{"compound": "Fe2PtNi(100)", "space_group": "I4/mmm, No. 139", "system": "7.3 Å thin film", "method": "BEEF-vdW", "net magnetic moment [μB per atom]": 1.7}